First-principles data

HSE gives Mo substituting for V in Ti2VCN2 (space group I4/mmm) (1 in 5) an energy of substitution of 1.45 eV.

SevenNet-0 (machine-learned potential) predicts that a Ge substitutional in bcc vanadium (1-in-32 replacement) has an energy of substitution of -0.82 eV.

DFT-LDA gives a Se dopant on a Te site in SbScTe (space group I4/mmm) (1-in-10 replacement) (remark: doubtful: it includes the strain energy of another functional's geometry) an energy of substitution of -0.37 eV.

PET-OMat-S (machine-learned potential) gives a Ta dopant on a Ti site (next to 1 Ti, 12 V and 3 Zr) in ordered Zr$_{0.25}$Ti$_{0.75}$V$_{2}$ (space group P3m1) (1-in-9 replacement) an energy of substitution of -0.48 eV.

HSE gives a Ca dopant on a Sr site (15-fold site) in intermetallic Sr$_{3}$PtSn$_{3}$ (space group P$\bar{1}$) (1-in-12 replacement) an energy of substitution of 0.02 eV.

r²SCAN predicts that a Ta dopant on a vanadium site (site 1 of 3) in TiV$_{3}$O$_{8}$ (titanium vanadium oxide) (space group P1) (1-in-9 replacement) has an energy of substitution of -1.98 eV.

HSE gives a Bi dopant on a Nb site (site 2 of 2) in Ca$_{2}$Nb$_{3}$O$_{8}$ (calcium niobium oxide) (space group C2/m) (1-in-6 replacement) (remark: doubtful: it includes the strain energy of another functional's geometry) an energy of substitution of 4.34 eV.

PET-OMat-S (machine-learned potential) predicts that a Ca dopant on a Ba site in Ruddlesden-Popper Ba$_{2}$O$_{4}$Zr (space group I4/mmm) (1-in-10 replacement) has an energy of substitution of 0.35 eV.